Calculated properties

Calculations on Li2 Nb1 Se6 Ta1 [R3, rhombohedral] with LDA (remark: doubtful: it includes the strain energy of another functional's geometry) yield an excess enthalpy over a mechanical mixture of R3c LiTaSe3 and R3c LiNbSe3 of -0.471 meV atom⁻¹.